First-principles data

When WSeS [P-3m1] (temperature: 300) is calculated with r2SCAN+D4, the vdW-corrected r2SCAN phonon thermal conductivity κ$_{ph}$ in the direction of best heat conduction at 300 K is 107.2 W/mK, the isotope-pure κ$_{ph}$ at T = 300 K, averaged over directions (BTE, r2SCAN) is 87.18 W/mK, the 4-phonon to total scattering rate ratio for heat-carrying modes (phonon BTE, r2SCAN, 300 K) is 3.0 %, the phonon mean-free-path at a normalised accumulated thermal conductivity of 0.5 at 300 K (Peierls–Boltzmann equation, r²SCAN) is 286.5 nm, the lattice contribution to the thermal conductivity along a at 300 K (Boltzmann transport, r2SCAN functional) is 107.21 W/mK and the κ$_{ph}$(300 K) parallel to b from the Peierls–Boltzmann equation at the r²SCAN level is 107.21 W/mK.